According to PBEsol, Ca3Ir2Ge4 (C2/m) has a DOS near E_F (about ±0.2 eV) of 0.421 states/eV per atom, an isotropic shear modulus μ (Hill approximation) of 43.80 GPa, an isotropic Young's modulus in the Voigt–Reuss–Hill (VRH) scheme of 110.7 GPa, a ν_H of 0.264, a polycrystalline longitudinal sound velocity of 4.333 km s⁻¹ and a transverse wave speed c_T in a polycrystalline solid of 2.454 km s⁻¹. At the r²SCAN level, a (100)-oriented surface of tetragonal Ag2CuPS4 (#82) (8.3 Å slab) shows an electron affinity (EA) of 4.01 eV. According to HSE06, a neutral Pt vacancy (site 2 of 3) in Pt5Cu6Zn (Immm) (36-atom cell) has a DOS near E_F (about ±0.4 eV) of 0.317 states/eV per atom. According to PBEsol, O on the N site (ON) in tetragonal GaAlNP (#115) (site fraction 1/8) has a DOS near E_F (about ±0.4 eV) of 0.067 states/eV per atom.